{"compound": "Ta3C2P", "space_group": "P63/mmc", "method": "r²SCAN", "bare plasma frequency ωpl [eV]": 4.14, "rms electron group velocity at EF [×10⁵ m/s]": 4.95, "figure of merit ρ0λ [×10⁻¹⁶ Ω m²]": 15.2, "minimum plasma frequency [eV]": 3.57, "maximum plasma frequency [eV]": 5.10, "electrical resistivity times electron mean free path (ρ·λ) for transport along the best axis [×10⁻¹⁶ Ω m²]": 10.6}